| compound | theory | remark | thermochemical threshold energy at 0 K [eV] |
|---|---|---|---|
| Cl-loss channel forming RhCl(OH)⁻ in DEA to gaseous RhCl₂(OH) | PBE0-D3(BJ)//ωB97X-D3(BJ) | not checked against measurements; a ground state's spin is unsure | -0.13 |